Calculated properties

H_i near the SiO2/Si0.5Ge0.5(001) interface, Si0.5Ge0.5 strained to Si, distance from interface 1 8.6 Å into Si0.5Ge0.5, charge +1 structure bonded to 1 Ge + 1 Si, charge -1 structure bonded to 1 Si / HSE06 (remark: one site in one model; shallow levels aren't counted; includes a wider rearrangement of the stack) / equilibrium charge state with EF = E_VBM of Si0.5Ge0.5: 1 e / stable charge state for the Fermi level at the Si0.5Ge0.5 conduction band minimum: -1 e